compound; symmetry; method; result
Ag2ScTe3 (silver scandium telluride); P21/m, monoclinic; r²SCAN+rVV10; "mean Bader basin volume (Ag) 21.0 Å³; mean Bader basin volume (Sc) 11.7 Å³; mean Bader basin volume (Te) 37.9 Å³"
LiMgTl intermetallic; P63/mmc, hexagonal; r²SCAN; "mean Bader basin volume (Li) 3.8 Å³; mean Bader basin volume (Mg) 9.6 Å³; mean Bader basin volume (Tl) 47.9 Å³"
TlBaScCl6 (thallium barium scandium chloride); P-31c, trigonal; r²SCAN+rVV10; "mean Bader basin volume (Tl) 32.9 Å³; mean Bader basin volume (Ba) 28.7 Å³; mean Bader basin volume (Sc) 9.6 Å³; mean Bader basin volume (Cl) 34.5 Å³"
Hf3TiZn12 intermetallic; P4/mmm, tetragonal; r²SCAN; "mean Bader basin volume (Hf) 14.8 Å³; mean Bader basin volume (Ti) 11.3 Å³; mean Bader basin volume (Zn) 16.2 Å³"
scandium sesquioxide; R-3c, rhombohedral; r²SCAN; "mean Bader basin volume (Sc) 8.5 Å³; mean Bader basin volume (O) 13.8 Å³"
TiTaMnCo; P4mm; r²SCAN; "mean Bader basin volume (Ti) 9.9 Å³; mean Bader basin volume (Ta) 14.6 Å³; mean Bader basin volume (Mn) 14.9 Å³; mean Bader basin volume (Co) 15.5 Å³"
Ni12AgSb3 (nickel silver antimonide); P4/mmm, tetragonal; r²SCAN; "mean Bader basin volume (Ni) 11.4 Å³; mean Bader basin volume (Ag) 14.6 Å³; mean Bader basin volume (Sb) 16.1 Å³"
Tl3WBr6 (thallium tungsten bromide); P21/c, monoclinic; r²SCAN+U+rVV10; "mean Bader basin volume (Tl) 31.3 Å³; mean Bader basin volume (W) 16.3 Å³; mean Bader basin volume (Br) 35.5 Å³"
CsGd2CuS4 (cesium gadolinium copper sulfide); Cmcm, orthorhombic; r²SCAN+rVV10; "mean Bader basin volume (Cs) 32.5 Å³; mean Bader basin volume (Gd) 17.0 Å³; mean Bader basin volume (Cu) 13.4 Å³; mean Bader basin volume (S) 28.9 Å³"
CaMg2Ga2N4 (calcium magnesium gallium nitride); Cm, monoclinic; r²SCAN; "mean Bader basin volume (Ca) 12.8 Å³; mean Bader basin volume (Mg) 5.2 Å³; mean Bader basin volume (Ga) 9.9 Å³; mean Bader basin volume (N) 17.4 Å³"
In5P3Te3; Pmm2; r²SCAN+rVV10; "mean Bader basin volume (In) 22.7 Å³; mean Bader basin volume (P) 30.2 Å³; mean Bader basin volume (Te) 41.3 Å³"
Sc4NiPd2 intermetallic; R-3m, rhombohedral; r²SCAN; "mean Bader basin volume (Sc) 12.2 Å³; mean Bader basin volume (Ni) 20.5 Å³; mean Bader basin volume (Pd) 32.3 Å³"
Ba2YbAg5S6 (barium ytterbium silver sulfide); C2/m, monoclinic; r²SCAN; "mean Bader basin volume (Ag) 19.9 Å³; mean Bader basin volume (Ba) 26.0 Å³; mean Bader basin volume (Yb) 15.1 Å³; mean Bader basin volume (S) 26.3 Å³"
cristobalite-like GeSe2; I-42d; r²SCAN+rVV10; "mean Bader basin volume (Ge) 15.7 Å³; mean Bader basin volume (Se) 32.6 Å³"
VTeF2; P2/c; r²SCAN+U+rVV10; "mean Bader basin volume (V) 11.0 Å³; mean Bader basin volume (Te) 35.3 Å³; mean Bader basin volume (F) 13.7 Å³"
MoFeP; P21/m; r²SCAN; "mean Bader basin volume (Mo) 13.0 Å³; mean Bader basin volume (Fe) 9.8 Å³; mean Bader basin volume (P) 13.4 Å³"